DFT results

crystal, space group, theory, result, experimental value
Cu₂IrO₅, P1, r2SCAN, net spin moment 0.11 μB/atom, -
tetragonal hafnium oxide, -, r2SCAN, bulk modulus 201 GPa, "HfO2 (PbCl2 type, Pnma): bulk modulus = 340 GPa"